First-principles data

formula; case; functional; remark; s-orbital spin population in the atom's PAW sphere [electrons]; p contribution to the atom's net spin in its projector augmented-wave (PAW) sphere [electrons]; d spin density integrated over the atom's PAW sphere [electrons]
amorphous InGaZnO4 (cooled at 3 K/ps); "In atom (neighbours O at 2.06, 2.08, 2.14, 2.22 and 2.34 Å; nearest metal Ga at 3.03 Å; 4.93 Å from the defect) at an O vacancy holding one H (charge 0; as H on metal; the missing O was bonded to 2 In and 1 Zn; nearest metals In at 1.9 Å, In at 2.1 Å, Zn at 2.1 Å, Ga at 3.3 Å and Zn at 3.4 Å)"; r2SCAN; "a learned potential made the glass; it may ionize in a larger cell; this form is never the stable one in HSE06"; 0.006; 0.001; 0.000